Computed values

NH₃* → NH₂* + H* on Ir(111) with 2.5 Me-amd per nm², 1.61 nm² cell, Me-amd: N,N'-dimethylacetamidinate / rev-vdW-DF2 / N-H distance in the transition state (breaking bond) 1.61 Å / magnitude of the transition state's imaginary frequency (rigid slab) 806 cm-1 / net Bader charge on the adsorbate in the transition state -0.16 e / zero-point correction to the forward barrier -0.24 eV
a Mo vacancy near the interface of amorphous HfO2 on monolayer MoS2, 3.0 Å into the monolayer MoS2 from interface 1, at a site bonded to 6 S / HSE06+D3(BJ) (remark: one site in one model; includes a wider rearrangement of the stack; the carrier is trapped on other atoms nearby; not converged with the cell's size; this method missed its lab check) / transition level above valence band of amorphous HfO2 (+3/+2) 1.57 eV / transition level below conduction band of amorphous HfO2 (+3/+2) 3.98 eV / transition level above valence band of monolayer MoS2 (+2/+1) 0.86 eV / transition level below conduction band of monolayer MoS2 (+2/+1) 1.26 eV / transition level above valence band of amorphous HfO2 (+2/+1) 1.68 eV / transition level below conduction band of amorphous HfO2 (+2/+1) 3.88 eV
(111)-oriented bixbyite In₂O₃ with a bare surface, Hf atom (bonded to 4 Cl, and to O of the surface) of intact adsorbed HfCl4, surface concentration Γ = 0.56 nm⁻² / HSE06 ΔSCF on r2SCAN+rVV10 geometries (remark: its lab check passed, but had no case like this; partly dissociated, with a bond stretched by over 18%; its calibration, in a metal, may not carry over; at best metastable, as a reacted form is lower; less sure for a transition metal in a compound) / core-level Hf 4f7/2 binding energy (from the vacuum level of the adsorbate-free surface, calibrated to one measured line) 21.98 eV
O_i point defect near the interface of a-HfO₂ on a-Al₂O₃, d = 5.5 Å from interface 1 into a-Al₂O₃, first shell: 1 Al / 1 O (charge +1), 3 Al (charge -2) / HISS (remark: one site in one model; the same calculation in HSE06 missed its lab check) / effective correlation energy U (charge 0) 0.81 eV
4H-SiC [P63mc], Fe on Si's site, on the hexagonal site of Si, net spin 4 μB at charge 0 and 5 μB at charge -1 / r2SCAN meta-GGA / mass-weighted displacement ΔQ between the charge states (0/-1) 0.70 amu^½ Å / largest displacement of an atom between the charge states (0/-1) 0.06 Å
amorphous In-Ga-Zn oxide (In:Ga:Zn = 1:2:1), In atom (bonded to 5 O; 3.28 Å from the defect) at an O vacancy (charge 0; the missing O was bonded to 2 In, 1 Ga and 1 Zn; nearest metals Zn at 1.7 Å, In at 2.1 Å, In at 2.1 Å, Ga at 2.5 Å and In at 3.3 Å) / HSE06 on r2SCAN geometries (remark: such values missed their lab check, which had only other elements; a learned potential made the glass) / quadrupole coupling C_Q of ¹¹⁵In -118 MHz
Si(100)-(2×1) with H-saturated dimers (1 H on each dimer Si), one impact of a neutral 50 eV Ar atom, polar angle 75° from the surface normal, flight line 1.61 Å from H 1.4 Å over the top and 0.75 Å from H 1.4 Å over the top, slab temperature 0 K, depth = distance below the highest host atom, negative if above / r2SCAN molecular dynamics (remark: one trajectory, not a mean) / distance from the projectile to its nearest atom (at 25.9 fs) 3.00 Å / distance from the projectile to its nearest atom (at 30.1 fs) 2.48 Å / distance from the projectile to its nearest atom (at 64.7 fs) 2.01 Å / distance from the projectile to its nearest atom (at 91.2 fs) 1.93 Å / distance from the projectile to its nearest atom (at 96.9 fs) 2.05 Å / distance from the projectile to its nearest atom (at 137.1 fs) 2.75 Å
gallium(III) nitride (GaN), vacancy–Be complex (VGa–BeGa), net magnetization 2 μB (q = +2), 1 μB (q = +1) / r2SCAN meta-GGA (remark: the same atoms are lower as another defect; from an extrapolated curve; such barriers missed their lab check, and real ones can be far lower) / Marcus capture barrier (electron capture at charge +2) 1.25 eV / classical capture barrier from the configuration-coordinate curves (hole capture at charge +1) 0.12 eV / Marcus capture barrier (hole capture at charge +1) 0.12 eV